With DFT-PBEsol, we obtain for a (11-20)-oriented surface of wurtzite BP (8.0 Å film) (remark: doubtful: it includes the strain energy of another functional's geometry) a surface formation energy of 1.84 J/m².